First-principles data

Calculations on AlO8ScTaV (space group #82) with DFT (PBEsol) yield a hole effective mass (harmonic mean over directions) of 1.500 m₀.
With DFT (PBEsol), we obtain for KLiO6Ta2 (space group #5) (remark: doubtful) a hole effective mass (harmonic mean over directions) of 1.599 m₀.